## CsIrF6 (R-3m)
GGA-PBEsol results
formation enthalpy: -1.94 eV/atom